Calculated properties

[HISS] monoclinic HfO2 (space group P21/c), Zr on Hf's site next to Zr on Hf's site, net spin 0 μB at charge 0 and 1 μB at charge -1 (remark: such values missed their lab check): E_abs for electron photoemission to the conduction band from q = -1 (vertical) = 1.34 eV